Calculated properties

LAK on r2SCAN geometries gives an O atom (bonded to 2 Ga and 1 Zn; 3.66 Å from the defect) at interstitial H (charge -1; as a hydroxyl; nearest metals Ga at 2.4 Å, Ga at 2.5 Å, Zn at 2.8 Å, Ga at 2.9 Å and Ga at 3.1 Å) in glassy InGaZnO$_4$ (remark: such values missed their lab check; a learned potential made the glass; metals trap two of the electrons, and in HSE06 such forms are almost never as stable as charge +1) a C_Q (e²qQ/h) of ¹⁷O of 5.31 MHz.

DFT-r2SCAN predicts that an O atom (bonded to 1 In, 1 Ga and 2 Zn; 3.08 Å from the defect) at interstitial H (charge -1; as H on metal; nearest metals Zn at 1.6 Å, Zn at 1.7 Å, In at 2.6 Å, Ga at 2.9 Å and Zn at 3.2 Å) in In-Ga-Zn oxide (amorphous, 2:1:1 metal atomic ratio) (remark: such values missed their lab check; a learned potential made the glass; usually not the lowest form at this charge; includes a lasting rearrangement of the glass; the sign means little, as η is near 1) has a C_Q (e²qQ/h) of ¹⁷O of -3.71 MHz and a quadrupolar asymmetry parameter η$_Q$ of 0.90.

HSE06 on r2SCAN geometries gives an O atom (bonded to 1 In and 3 Zn at 1.93 to 2.27 Å) in amorphous oxide of In and Zn in the atomic ratio 1:2 (undefected host, quenched structure no. 2) (remark: such values missed their lab check; a learned potential made the glass) a C_Q (e²qQ/h) of ¹⁷O of 2.32 MHz.

HSE06 on r2SCAN geometries predicts that an O atom (bonded to 1 In and 2 Ga; to 1 In and 3 Ga without the defect; 2.18 Å from the defect) at an O vacancy holding two H (charge 0; as two H on metals; the missing O was bonded to 2 In and 1 Ga; nearest metals In at 1.8 Å, Ga at 2.1 Å, In at 2.4 Å, Ga at 3.1 Å and Zn at 3.4 Å) in amorphous In-Ga-Zn oxide (In:Ga:Zn = 3:1:2) (remark: such values missed their lab check; a learned potential made the glass; includes a lasting rearrangement of the glass) has a C_Q (e²qQ/h) of ¹⁷O of 2.88 MHz.

DFT-r2SCAN gives an O atom (neighbours Ga at 1.87 Å (which has 4 O), In at 2.15 Å (6 O), In at 2.19 Å (6 O); 3.26 Å from the defect) at an O vacancy (charge +2; the missing O was bonded to 1 In and 2 Ga; nearest metals Ga at 1.8 Å, In at 2.3 Å, Ga at 2.7 Å, Ga at 2.8 Å and In at 3.2 Å) in amorphous oxide of In and Ga in the atomic ratio 1:1 (remark: such values missed their lab check; a learned potential made the glass; includes a lasting rearrangement of the glass) a C_Q (e²qQ/h) of ¹⁷O of 3.53 MHz and a quadrupolar asymmetry parameter η$_Q$ of 0.47.

DFT-r2SCAN gives an O atom (bonded to 2 In and 1 Ga; 2.72 Å from the defect) at interstitial H (charge -1; as H on metal; nearest metals In at 1.8 Å, Ga at 2.1 Å, Ga at 3.1 Å, Ga at 3.4 Å and Ga at 3.7 Å) in amorphous oxide of In and Ga in the atomic ratio 1:2 (remark: such values missed their lab check; a learned potential made the glass; usually not the lowest form at this charge) a C_Q (e²qQ/h) of ¹⁷O of 6.84 MHz and a quadrupolar asymmetry parameter η$_Q$ of 0.44.

DFT-r2SCAN gives an O atom (neighbours Ga at 1.82 Å (which has 3 O), Ga at 1.84 Å (4 O); 2.78 Å from the defect) at an O vacancy (charge 0; the missing O was bonded to 1 In and 2 Ga; nearest metals Ga at 1.6 Å, Ga at 1.7 Å, In at 2.0 Å, Ga at 3.0 Å and Ga at 3.3 Å) in In-Ga-Zn oxide (amorphous, 1:4:1 metal atomic ratio) (remark: such values missed their lab check; a learned potential made the glass) a C_Q (e²qQ/h) of ¹⁷O of 5.39 MHz and a quadrupolar asymmetry parameter η$_Q$ of 0.23.

DFT-r2SCAN gives an O atom (neighbours Ga at 1.84 Å (which has 4 O), Ga at 1.87 Å (4 O), Ga at 2.08 Å (5 O); 3.33 Å from the defect) at an O vacancy (charge +2; the missing O was bonded to 3 Ga; nearest metals Ga at 2.2 Å, Ga at 2.3 Å, Ga at 2.7 Å, Ga at 3.3 Å and Ga at 3.8 Å) in glassy Ga$_2$O$_3$ (remark: such values missed their lab check; a learned potential made the glass) a C_Q (e²qQ/h) of ¹⁷O of 5.34 MHz and a quadrupolar asymmetry parameter η$_Q$ of 0.42.

r2SCAN with semicore states predicts that an O atom (bonded to 2 Ga and 1 Zn at 1.84 to 1.92 Å) in In-Ga-Zn oxide (amorphous, 2:2:1 metal atomic ratio) (undefected host, quenched structure no. 1) (remark: such values missed their lab check; a learned potential made the glass) has a C_Q (e²qQ/h) of ¹⁷O of 5.02 MHz.

DFT-r2SCAN predicts that an O atom (bonded to 1 In, 1 Ga and 1 Zn; 2.52 Å from the defect) at an O vacancy (charge 0; the missing O was bonded to 2 In, 1 Ga and 1 Zn; nearest metals In at 1.7 Å, Zn at 1.9 Å, In at 2.5 Å, Ga at 2.6 Å and Zn at 3.5 Å) in In-Ga-Zn oxide (amorphous, 4:2:3 metal atomic ratio) (remark: such values missed their lab check; a learned potential made the glass; it may ionize in a larger cell) has a C_Q (e²qQ/h) of ¹⁷O of 3.64 MHz and a quadrupolar asymmetry parameter η$_Q$ of 0.31.

DFT-r2SCAN gives an O atom (bonded to 4 In at 2.13 to 2.26 Å) in amorphous oxide of In and Zn in the atomic ratio 2:1 (undefected host, quenched structure no. 2) (remark: such values missed their lab check; a learned potential made the glass) a C_Q (e²qQ/h) of ¹⁷O of 4.22 MHz and a quadrupolar asymmetry parameter η$_Q$ of 0.51.

HSE06 on r2SCAN geometries predicts that an O atom (bonded to 4 In; 2.92 Å from the defect) at interstitial H (charge -1; as a hydroxyl; nearest metals In at 2.6 Å, In at 2.7 Å, In at 2.7 Å, In at 2.8 Å and In at 2.9 Å) in amorphous In-Ga-Zn oxide (In:Ga:Zn = 10:1:1) (remark: such values missed their lab check; a learned potential made the glass; it may ionize in a larger cell; metals trap two of the electrons, and in HSE06 such forms are almost never as stable as charge +1) has a C_Q (e²qQ/h) of ¹⁷O of 1.39 MHz.